When (Mg, Si)-codoped w-AlN with Mg on 8.33% and Si on 8.33% of cation sites ((0001) thin film, in-plane biaxial strain +1%, one Al₄₀Mg₄Si₄N₄₈ quasirandom supercell, homogeneous ferroelectric switching along the path through the planar h-BN-like configuration) is calculated with r²SCAN+rVV10 (remark: this method missed its lab check; real films switch at far lower fields), the theoretical intrinsic coercivity from the steepest slope of the polarization-reversal path, forward is 34.3 MV/cm and the intrinsic coercive field from max. dE/dP along the path, backward switching is 34.6 MV/cm.
We ran LDA on ZrO₂ (polar orthorhombic Pca2₁) doped with Ga on 6.25% of the cation sublattice and charge-balanced by vacancies on 1.56% of O sites (uniform cation-plane-crossing switching path through Pbcm (oxygen crosses), (001) film, ε_biax = +1%, one quasirandom Zr₃₀Ga₂O₆₃ cell) (remark: the same calculation in r2SCAN+rVV10 missed its lab check; real films switch at far lower fields) and found that its theoretical intrinsic coercivity from the steepest slope of the polarization-reversal path, forward is 15.6 MV/cm and its intrinsic coercive field from max. dE/dP along the path, backward switching is 13.7 MV/cm.
We ran r2SCAN on Si,C-codoped wurtzite Al₀.₇₅Sc₀.₂₅N with 4.17% of the cation sites occupied by Si and 4.17% of the anion sites by C (stress-free, one Al₃₄Sc₁₂Si₂C₂N₄₆ SQS, homogeneous ferroelectric reversal along the path through the layered-hexagonal nonpolar reference) (remark: the same calculation in r2SCAN+rVV10 missed its lab check; real films switch at far lower fields) and found that its theoretical intrinsic coercivity from the steepest slope of the polarization-reversal path, forward is 18.1 MV/cm and its intrinsic coercive field from max. dE/dP along the path, backward switching is 17.3 MV/cm.
When polar orthorhombic (Pca21) HfO₂ with N on 1.56% of the anion sites and F on 1.56% of the anion sites (uniform P → −P switching, O through the cation planes via Pbcm, unstressed Hf₃₂O₆₂NF cell) is calculated with PBEsol (remark: the same calculation in r2SCAN+rVV10 missed its lab check; real films switch at far lower fields), the theoretical intrinsic coercivity from the steepest slope of the polarization-reversal path, forward is 21.0 MV/cm and the intrinsic coercive field from max. dE/dP along the path, backward switching is 20.8 MV/cm.